We ran PBEsol on rescaled r2SCAN geometries on a free-standing 1.56 nm diameter [001] nanowire of ZrSi2 (Cmcm) (42 atoms per repeat, as Zr14Si28) (remark: this method missed its lab check on elements' work functions; partly reconstructed from the ideal cut) and found that its Φ is 3.85 eV.
We ran ωB97X-D3(BJ) on the gas-phase formation of InH3 and HCl from InH2Cl and H2 by protonolysis and found that its ΔS_rxn at 298 K and 1 bar is 9.3 J/(mol K) and its zero-point energy correction to the reaction enthalpy is 1.6 kJ/mol.
When a C atom (bonded to H, 2 C and Ni) of intact adsorbed NiCp2 on clean Mo(110) (coverage 0.89 per nm²) is calculated with r2SCAN ΔSCF on r2SCAN+rVV10 geometries (remark: its lab check passed, but had no case like this; partly dissociated, with a bond stretched by over 18%; at best metastable, as a reacted form is lower), the BE(C 1s) relative to the Fermi edge with single-line experimental calibration is 284.10 eV.
When the aqueous cleavage of the Si-As bond of SiH2(OH)-AsH2 (a cluster model of arsenic-doped silicon) by F⁻ with NH4⁺ (3 further explicit waters, etchant at 1 mol/L, its parts already together, associative path) is calculated with r2SCAN-D4/SMD//B3LYP-D4 (remark: this method missed its lab check), the activation free energy at 25 °C (largest rise from the reactants or any earlier minimum) is 38.5 kJ/mol and the log10(k_Eyring/s⁻¹) per bond at 25 °C with 1 mol/L pre-associated etchant is 6.0.
When hafnium impurity atoms dissolved in Ta2N (P-31m) (rich limits set by the pure elements or spontaneous vacancies, ignoring other compounds) is calculated with DFT (r2SCAN) (remark: this method missed its lab check), the equilibrium E_a for Ta-vacancy-assisted diffusion from the ground-state site, Ta-rich is 6.24 eV and the activation energy for Ta-vacancy-mediated diffusion at equilibrium under N-rich conditions, referenced to the most stable site is 4.69 eV.
We ran harmonic transition-state theory on RPBE//rev-vdW-DF2 on the reaction Al(N(CH3)2)3* → Al(N(CH3)2)2* + N(CH3)2* on Al/Ni-terminated NiAl(110) precovered with 21.9 Ni per nm² (1.64 nm² cell) (remark: may include the slab's own magnetism; the program warned about an electronic state; may be too fast, as any rise to the separated fragments isn't counted) and found that its log10(k_f/s⁻¹) at 200 °C is 10.5, its log10(k_f/s⁻¹) at 300 °C is 11.1, its log10(k_f/s⁻¹) at 400 °C is 11.4 and its log10 of the fraction of gas-phase collisions with the surface that lead to reaction at 300 °C is 0.0.
We ran transition-state theory on r2SCAN+rVV10 with PBEsol's prefactor on Zr adatom at a close-packed Rh(100) step (remark: this method missed its lab check on barriers; the program warned about an electronic state; the slab's magnetism may be an artefact) and found that its step-edge diffusion hop rate per path along the lower side of the step at 25 °C is 700 s⁻¹, its step-edge diffusion hop rate per path along the lower side of the step at 100 °C is 62000 s⁻¹, its step-edge diffusion hop rate per path along the lower side of the step at 250 °C is 1e+07 s⁻¹ and its step-edge diffusion hop rate per path along the lower side of the step at 400 °C is 1.8e+08 s⁻¹.
When Pb-doped InP (F-43m, 6.1×10²⁰ cm⁻³, 3.12% of In sites substituted) (periodic array of neutral dopants, at the undoped r2SCAN+rVV10 lattice, no spin-orbit coupling) is calculated with DFT (r2SCAN) (remark: not checked against measurements; its carriers are neither clearly free nor bound), the ratio of doped to pristine conduction band velocity where E_F would lie with one electron per dopant, corrected for the array's zone folding is 0.96, the unfolded conduction band (CB) weight at the Fermi level for an electron density equal to the dopant density is 85 %, the Pb contribution to the conduction band at the energy reached by filling it with one electron per dopant is 1.0 % and the replaced-atom character of the undoped conduction band at the energy corresponding to a filling of one electron per dopant is 1.9 %.
We ran TASK on a Zn vacancy with added H near the interface of amorphous Al2O3 on ZnO(11-20) (2.3 Å into the ZnO from interface 1) (remark: one site in one model; one charge is only metastable; the defect moves or rebonds away from this site; the same calculation in HSE06 missed its lab check) and found that its +3/+2 trap level above the ZnO valence band edge is -1.31 eV.
We ran ωB97X-D3(BJ) on the gas-phase insertion TS for GeH4 + SiF2 → GeH3SiHF2 (singlet path) and found that its breaking germanium–hydrogen bond distance is 1.84 Å, its MBO of the breaking Ge–H bond is 0.37, its forming Ge–Si bond length is 2.44 Å, its Mayer bond order of the incipient Ge···Si bond is 0.80, its forming Si–H bond length is 1.74 Å and its Mayer bond order of the incipient Si···H bond is 0.55.
When the reaction O(surface) + F2(g) → 2 F(surface) + 1/2 O2(g) on initially clean monoclinic WO3(001) with 5.5 O per nm² each replaced by 2 F (1.08 nm² cell) is calculated with RPBE//r2SCAN+rVV10 (remark: not checked against measurements; a rebuilt layer, which a real surface needn't reach), the avg. reaction energy, zero to current coverage is -3.21 eV.
When a V_N–H pair near the Si3N4/GaN heterointerface on the polar faces (1.4 Å into the amorphous Si3N4 from interface 2, the N face, (000-1), of GaN against Si3N4) is calculated with DFT (r2SCAN) (remark: one site in one model; the passivant doesn't stay bonded at the defect; its depth differs with its charge; the same calculation in HSE06 missed its lab check), the +2/0 trap level above the GaN valence band edge is 2.04 eV.